First-principles data

According to r2SCAN meta-GGA, the (1 0 0) surface plane of HoCr4Al8 intermetallic in I4/mmm has a specific surface energy of 1.51 J/m2.
At the r2SCAN+rVV10 level, the (0 0 1) surface plane of Sr2PdGa intermetallic in Amm2 shows a specific surface energy of 0.49 J/m2.
At the r2SCAN+rVV10 level, the (2 1 1) surface plane of Ga2TeS2 in I41md (remark: may be polar) shows a specific surface energy of 0.71 J/m2.
At the r2SCAN meta-GGA level, the (021) surface of LaSnO in Cmcm (remark: perhaps lowered by a distortion) shows a specific surface energy of 0.63 J/m2.
At the r2SCAN meta-GGA level, the (1 0 0) surface plane of strontium nickel tantalum oxide Sr2NiTaO6 in I4/m shows a specific surface energy of 1.33 J/m2.
According to r2SCAN meta-GGA, the (0 0 1) surface plane of nickel palladium silicide NiPdSi2 in Pmn21 (spin-unpolarized) has a specific surface energy of 1.53 J/m2.
At the r2SCAN meta-GGA level, the (001) surface of TiTaSbO6 in P-1 (another cut) (remark: may be polar) shows a specific surface energy of 1.57 J/m2.
At the r2SCAN meta-GGA level, the (100) surface of yavapaiite-type BaGe(PO4)2 in C2/m shows a specific surface energy of 0.91 J/m2.
At the r2SCAN+rVV10 level, the (1 0 0) surface plane of palladium tin selenide PdSnSe2 in C2/m shows a specific surface energy of 0.25 J/m2.
At the r2SCAN+rVV10 level, the (10-11) surface plane of gurimite (barium orthovanadate) shows a specific surface energy of 0.81 J/m2.
At the r2SCAN+U+rVV10 level, the (1 1 -2) surface plane of KCo(C2H8N2)(CO3)2·H2O in P2/c (spin-unpolarized) shows a specific surface energy of 0.27 J/m2.
According to r2SCAN+rVV10, the (0 3 1) surface plane of La3Zn11 intermetallic in Immm has a specific surface energy of 1.30 J/m2.